With rev-vdW-DF2, we obtain for Si2H6 adsorbed on Si-terminated CoSi2(111) precovered with 2.7 cyclopentadienyl (Cp) per nm² (1.49 nm² cell) (remark: the search may have missed a lower arrangement of the layer) a maximum Si-H bond length within the adsorbate of 1.50 Å and a silicon–silicon bond length in the adsorbate of 2.35 Å.